First-principles data

| formula | space group | method | remark | result |
|---|---|---|---|---|
| Ir4Ca2Ge3As | P-4m2, #115 | DFT (r2SCAN) | metallic, and in good metals electrons carry most of the heat | Pugh's ductility index (B/G) 3.54; P-wave velocity VP 4.42 km s⁻¹; transverse sound velocity 2.00 km s⁻¹; vm 2.26 km s⁻¹; T_Debye 256 K; minimal lattice thermal conductivity (k_min) 0.68 W/m·K |
| Y6Ir5Pd | Immm | DFT (r2SCAN) | - | real dielectric function ε1(633 nm) -7.8; imaginary permittivity ε″ at 633 nm 10 |
| Pt2La2O5 | P42/m, #84 | DFT (r2SCAN) | - | Pugh's ductility index (B/G) 2.55; P-wave velocity VP 4.83 km s⁻¹; transverse sound velocity 2.45 km s⁻¹; vm 2.75 km s⁻¹; T_Debye 338 K; minimal lattice thermal conductivity (k_min) 0.92 W/m·K |
| GaCoFe2 | F-43m, #216 | DFT (r2SCAN) | - | stiffness matrix element C11 194 GPa; stiffness matrix element C12 162 GPa; stiffness matrix element C44 127 GPa |
| Sn3PdRh4Sr2 | P-4m2, #115 | DFT (r2SCAN) | - | Rh–Sn nearest-neighbor distance 2.61 Å; Rh–Pd nearest-neighbor distance 2.65 Å; Sr–Rh nearest-neighbor distance 3.36 Å |
| ordered Hf0.5Ti0.5Ge2 | Amm2, #38 | DFT (r2SCAN) | - | stiffness matrix element C11 244 GPa; stiffness matrix element C12 82.3 GPa; stiffness matrix element C13 70.8 GPa; stiffness matrix element C22 215 GPa; stiffness matrix element C23 67.4 GPa; stiffness matrix element C33 172 GPa |
| Hf2CBrCl | P3m1, #156 | r2SCAN+rVV10 | - | N(EF) with SOC 0.20 per eV per atom |
| PuTl2Te2O8 | P-1, #2 | r2SCAN+rVV10 | - | E_above_hull 61 meV/atom; energy of cohesion 4.39 eV/atom; ρ 7.49 g/cm3; heat of formation with spin-orbit effects included -1.594 eV/atom |